First-principles data

HfSeBr₂ (R3m, No. 160) by DFT-LDA (remark: doubtful: it relaxed to a cell whose proportions differ from the given one's by over 8%) => harmonic mean of the directional hole effective masses 1.136 m0
InB₆As₇ (R3, No. 146) by DFT (PBEsol) => harmonic mean of the directional hole effective masses 0.240 m0, modulus of rigidity (Hill average) 95.52 GPa, polycrystalline Young's modulus (Hill) 226.3 GPa, stiffness matrix element C11 254.4 GPa, stiffness matrix element C12 53.38 GPa
Ag3InP2O8 (C2/m) by DFT-LDA => harmonic mean of the directional hole effective masses 2.490 m0
C₃H₂₀N₄O₁₀ (Fmm2, No. 42) by rVV10 (remark: doubtful) => harmonic mean of the directional hole effective masses 6.424 m0
Mg2CdZn2Se5 (I-4m2) by DFT (PBEsol) => harmonic mean of the directional hole effective masses 0.323 m0, modulus of rigidity (Hill average) 19.09 GPa, polycrystalline Young's modulus (Hill) 51.30 GPa, stiffness matrix element C11 86.90 GPa, stiffness matrix element C12 29.54 GPa
InK₃H₂F₄ (C2/m, No. 12) by r2SCAN+rVV10 => harmonic mean of the directional hole effective masses 2.382 m0
Pd₂BaS₄ (P2₁/m, No. 11), biaxially strained by -1.6% in the (001) plane by r2SCAN meta-GGA => harmonic mean of the directional hole effective masses 1.380 m0, elastic strain energy 3.050 meV atom⁻¹, average of the two in-plane principal stresses (tension taken as positive) -1.304 GPa
Mg₂SnPbSe₄ (R3m, No. 160) by SG4 (remark: doubtful: the gap is so narrow that the bands may be inverted) => harmonic mean of the directional hole effective masses 0.182 m0
GeH₃BCl₅PSi (P2₁/m, No. 11), under an applied pressure of 1 GPa by rVV10 (remark: doubtful) => harmonic mean of the directional hole effective masses 1.608 m0
IrKS₂ (R-3m, No. 166) by r2SCAN meta-GGA => harmonic mean of the directional hole effective masses 0.897 m0, modulus of rigidity (Hill average) 44.77 GPa, polycrystalline Young's modulus (Hill) 112.8 GPa, stiffness matrix element C11 187.5 GPa, stiffness matrix element C12 54.38 GPa
C₂₆H₁₀F₂N₄S₂ (P-1, No. 2), under an applied pressure of 1 GPa by DFT-LDA (remark: doubtful) => harmonic mean of the directional hole effective masses 2.008 m0
GaIn₃Se₃S (R3m, No. 160), [11-20], [0001] shear strain component = +2.4% by vdW-DF2 => harmonic mean of the directional hole effective masses 0.135 m0
C10H6Tl2F4N4 (C2/m), at 1 GPa by GLLB-SC (remark: doubtful) => harmonic mean of the directional hole effective masses 2.715 m0
C2H5N3O3 (Cc), at 2 GPa by rVV10 (remark: doubtful) => harmonic mean of the directional hole effective masses 3.418 m0
zinc telluride (ZnTe) by PBEsol+D3(BJ) => harmonic mean of the directional hole effective masses 0.191 m0 [measured: hole mass 0.65 m_e (298 K)]
NaCsBr₂ (P4/nmm, No. 129), biaxially strained by +1.5% in the (001) plane by r2SCAN meta-GGA (remark: doubtful) => harmonic mean of the directional hole effective masses 1.855 m0